Simulation summary

[LC-ωPBE-D3(BJ)/SMD//B3LYP-D4] breaking of the Si-O bond in a cluster model of SiO2, Si(OSiH3)2(OH)-OSiH3, on reaction with H2SO4 in the aqueous phase, 3 additional explicit water molecules, 1 M preassociated etchant, associative pathway (remark: this method missed its lab check): activation free energy at 25 °C (largest rise from the reactants or any earlier minimum) = 69.1 kJ mol⁻¹, log10(k_Eyring/s⁻¹) per bond at 25 °C with 1 mol/L pre-associated etchant = 0.7